Computed values

We ran transition-state theory on rev-vdW-DF2//r²SCAN+rVV10 on the reaction NH3(g) → NH2* + H* (dissociative adsorption; NH2 goes to the Si atom and H to the Ge atom) at the two atoms of one dimer (bare Si and bare Ge) on clean Si(001)-(2×1) surface (2.36 nm² slab cell) (remark: r2SCAN+rVV10 missed its lab check on barriers) and found that its log10 of the rate of crossing the barrier in s⁻¹ (from the gas at 1 Torr, per free site, 400 °C) is 4.6, its log10 of the rate of crossing the barrier in s⁻¹ (from the gas at 1 Torr, per free site, 600 °C) is 4.0, its log10 of the rate of crossing the barrier in s⁻¹ (from the gas at 1 Torr, per free site, 800 °C) is 3.8, its log10 of the rate of crossing the barrier in s⁻¹ (from the gas at 1 Torr, per free site, 1000 °C) is 3.6, its log10 of the rate constant of crossing the barrier in s⁻¹ (from the adsorbed state, 400 °C) is 5.0 and its log10 of the rate constant of crossing the barrier in s⁻¹ (from the adsorbed state, 600 °C) is 6.8. We ran transition-state theory on RPBE//r²SCAN+rVV10 on the reaction Si2H6(g) → SiH3* + SiH3* (dissociative adsorption; the two halves go to facing atoms of two dimer rows) at whichever two nearby dimer atoms give the lowest path (bare Ge and bare Ge) on clean Ge(001)-2×1, strained by +1.5% in its plane (2.64 nm² cell) (remark: r2SCAN+rVV10 missed its lab check on barriers; a lower path may exist) and found that its log10 of the rate of crossing the barrier in s⁻¹ (from the gas at 1 Torr, per free site, 300 °C) is -11.5, its log10 of the rate of crossing the barrier in s⁻¹ (from the gas at 1 Torr, per free site, 400 °C) is -9.6 and its log10 of the rate of crossing the barrier in s⁻¹ (from the gas at 1 Torr, per free site, 500 °C) is -8.2. We ran transition-state theory on HSE06-D3(BJ)//r²SCAN+rVV10 on the reaction NH3(g) + H* → NH2* + H2(g) (exchange with a surface group; the molecule's H atom bonds to the surface group's H atom, and the rest of the molecule stays on the surface) at a surface Ga atom on H-covered (0001) surface of GaN (75% H coverage of the top-layer atoms, lateral cell area 1.05 nm²) (remark: not checked against measurements) and found that its log10 of the rate of crossing the barrier in s⁻¹ (from the gas at 1 Torr, per free site, 700 °C) is 4.7, its log10 of the rate of crossing the barrier in s⁻¹ (from the gas at 1 Torr, per free site, 900 °C) is 4.6, its log10 of the rate of crossing the barrier in s⁻¹ (from the gas at 1 Torr, per free site, 1100 °C) is 4.6, its log10 of the rate constant of crossing the barrier in s⁻¹ (from the adsorbed state, 700 °C) is 5.2, its log10 of the rate constant of crossing the barrier in s⁻¹ (from the adsorbed state, 900 °C) is 6.7 and its log10 of the rate constant of crossing the barrier in s⁻¹ (from the adsorbed state, 1100 °C) is 7.8. We ran transition-state theory on rev-vdW-DF2//r²SCAN+rVV10 on the reaction O-Ru(C5H5)* + H2O → O-Ru(OH)* + CpH (co-reactant's ligand exchange; following O-H* + RuCp2 → O-Ru(C5H5)* + CpH; the grafted Ru is bonded to one O and one OH of the surface) on α-cristobalite SiO2(101) with single silanols (one OH per surface Si) at 4.9 per nm² (1.63 nm² slab cell) (remark: r2SCAN+rVV10 missed its lab check on barriers; a lower path may exist; a spin crossing wasn't calculated; the products lie above the transition state) and found that its log10 of the rate of crossing the barrier in s⁻¹ (from the gas at 1 Torr, per free site, 200 °C) is -0.9, its log10 of the rate of crossing the barrier in s⁻¹ (from the gas at 1 Torr, per free site, 300 °C) is -0.5, its log10 of the rate of crossing the barrier in s⁻¹ (from the gas at 1 Torr, per free site, 400 °C) is -0.3, its log10 of the rate constant of crossing the barrier in s⁻¹ (from the adsorbed state, 100 °C) is -1.7, its log10 of the rate constant of crossing the barrier in s⁻¹ (from the adsorbed state, 200 °C) is 1.2 and its log10 of the rate constant of crossing the barrier in s⁻¹ (from the adsorbed state, 300 °C) is 3.0. We ran transition-state theory on HSE06-D3(BJ)//r²SCAN+rVV10 on the reaction AsH3(g) + H* → AsH2* + H2(g) (exchange with a surface group; the two bonds swap partners) at a surface Si atom that is rebonded to a step on H-covered Si(001)-2×1 with rebonded SB steps (4.73 nm² cell) (remark: not checked against measurements; a lower path may exist) and found that its log10 of the rate of crossing the barrier in s⁻¹ (from the gas at 1 Torr, per free site, 400 °C) is -10.6, its log10 of the rate of crossing the barrier in s⁻¹ (from the gas at 1 Torr, per free site, 600 °C) is -7.4, its log10 of the rate of crossing the barrier in s⁻¹ (from the gas at 1 Torr, per free site, 800 °C) is -5.3, its log10 of the rate of crossing the barrier in s⁻¹ (from the gas at 1 Torr, per free site, 1000 °C) is -3.9, its log10 of the rate constant of crossing the barrier in s⁻¹ (from the adsorbed state, 400 °C) is -3.9 and its log10 of the rate constant of crossing the barrier in s⁻¹ (from the adsorbed state, 600 °C) is -0.3. We ran transition-state theory on HSE06-D3(BJ)//r²SCAN+rVV10 on the reaction H2(g) + Cl* → H* + HCl(g) (exchange with a surface group; the two bonds swap partners) at a surface Si atom on Cl-terminated Si0.75Ge0.25(001)-(2×1), pseudomorphically strained to Si (−1.0%) (2.36 nm² slab cell) (remark: not checked against measurements; one random arrangement of the alloy) and found that its log10 of the rate of crossing the barrier in s⁻¹ (from the gas at 1 Torr, per free site, 400 °C) is -10.5, its log10 of the rate of crossing the barrier in s⁻¹ (from the gas at 1 Torr, per free site, 600 °C) is -7.1, its log10 of the rate of crossing the barrier in s⁻¹ (from the gas at 1 Torr, per free site, 800 °C) is -5.0 and its log10 of the rate of crossing the barrier in s⁻¹ (from the gas at 1 Torr, per free site, 1000 °C) is -3.5. We ran transition-state theory on RPBE//r²SCAN+rVV10 on the ligand transfer F* + SiCl4 → Cl* + SiFCl3, which hands Cl to a top Si atom (originally bonded to 3 N and 1 F) on F/NH-terminated β-Si3N4(0001) (6.0 F/nm², 6.0 NH/nm²) (lateral cell area of 1.50 nm²) (remark: r2SCAN+rVV10 missed its lab check on barriers) and found that its log10 of the rate of crossing the barrier in s⁻¹ (from the gas at 1 Torr, per free site, 150 °C) is -37.6, its log10 of the rate of crossing the barrier in s⁻¹ (from the gas at 1 Torr, per free site, 250 °C) is -30.2 and its log10 of the rate of crossing the barrier in s⁻¹ (from the gas at 1 Torr, per free site, 350 °C) is -25.2. We ran transition-state theory on HSE06-D3(BJ)//r²SCAN+rVV10 on the reaction SiH4(g) → SiH3* + H* (dissociative adsorption) at the two atoms of one dimer (bare Si and bare Si) on clean Si(001)-2x1, one Ga in the nearest non-bonded like site of the top layer (2.36 nm² slab cell) (remark: r2SCAN+rVV10 missed its lab check on barriers) and found that its log10 of the rate of crossing the barrier in s⁻¹ (from the gas at 1 Torr, per free site, 400 °C) is 3.7, its log10 of the rate of crossing the barrier in s⁻¹ (from the gas at 1 Torr, per free site, 600 °C) is 3.6, its log10 of the rate of crossing the barrier in s⁻¹ (from the gas at 1 Torr, per free site, 800 °C) is 3.5, its log10 of the rate of crossing the barrier in s⁻¹ (from the gas at 1 Torr, per free site, 1000 °C) is 3.5, its log10 of the rate constant of crossing the barrier in s⁻¹ (from the adsorbed state, 400 °C) is 9.4 and its log10 of the rate constant of crossing the barrier in s⁻¹ (from the adsorbed state, 600 °C) is 10.0. When the reaction Al(CH3)3(g) + H* → Al(CH3)2* + CH4(g) (exchange with a surface group; the molecule's C atom bonds to the surface group's H atom, and the rest of the molecule stays on the surface) at a surface N adatom on H-covered AlN(0001)-2×2 with N adatoms (1.00 nm² cell) is calculated with transition-state theory on RPBE//r²SCAN+rVV10 (remark: not checked against measurements), the log10 of the rate of crossing the barrier in s⁻¹ (from the gas at 1 Torr, per free site, 1100 °C) is -3.9, the log10 of the rate of crossing the barrier in s⁻¹ (from the gas at 1 Torr, per free site, 1350 °C) is -3.3, the log10 of the rate of crossing the barrier in s⁻¹ (from the gas at 1 Torr, per free site, 1600 °C) is -2.8, the log10 of the rate constant of crossing the barrier in s⁻¹ (from an intermediate, 1100 °C) is 7.8, the log10 of the rate constant of crossing the barrier in s⁻¹ (from an intermediate, 1350 °C) is 8.6 and the log10 of the rate constant of crossing the barrier in s⁻¹ (from an intermediate, 1600 °C) is 9.1. We ran transition-state theory on HSE06-D3(BJ)//r²SCAN+rVV10 on the reaction SiH2Cl2(g) → SiHCl2* + H* (dissociative adsorption) at the two atoms of one dimer (bare Si and bare Si) on clean Si0.25Ge0.75(001)-(2×1) surface, pseudomorphically strained to Si (−3.0% strain) (2.36 nm² slab cell) (remark: r2SCAN+rVV10 missed its lab check on barriers; one random arrangement of the alloy) and found that its log10 of the rate of crossing the barrier in s⁻¹ (from the gas at 1 Torr, per free site, 300 °C) is 3.5, its log10 of the rate of crossing the barrier in s⁻¹ (from the gas at 1 Torr, per free site, 400 °C) is 3.2, its log10 of the rate of crossing the barrier in s⁻¹ (from the gas at 1 Torr, per free site, 500 °C) is 3.0, its log10 of the rate constant of crossing the barrier in s⁻¹ (from the adsorbed state, 300 °C) is 10.3, its log10 of the rate constant of crossing the barrier in s⁻¹ (from the adsorbed state, 400 °C) is 10.6 and its log10 of the rate constant of crossing the barrier in s⁻¹ (from the adsorbed state, 500 °C) is 10.7. We ran transition-state theory on HSE06-D3(BJ)//r²SCAN+rVV10 on the reaction GeH4(g) → GeH3* + H* (dissociative adsorption) at the two atoms of one dimer (bare Si and bare Si) on clean Si(001)-2×1 with one C atom just underneath the site (2.36 nm² slab cell) (remark: r2SCAN+rVV10 missed its lab check on barriers; a barrierless path may exist) and found that its log10 of the rate of crossing the barrier in s⁻¹ (from the gas at 1 Torr, per free site, 600 °C) is 4.4, its log10 of the rate of crossing the barrier in s⁻¹ (from the gas at 1 Torr, per free site, 800 °C) is 4.2, its log10 of the rate of crossing the barrier in s⁻¹ (from the gas at 1 Torr, per free site, 1000 °C) is 4.1, its log10 of the rate constant of crossing the barrier in s⁻¹ (from the adsorbed state, 400 °C) is 10.1, its log10 of the rate constant of crossing the barrier in s⁻¹ (from the adsorbed state, 600 °C) is 10.5 and its log10 of the rate constant of crossing the barrier in s⁻¹ (from the adsorbed state, 800 °C) is 10.8.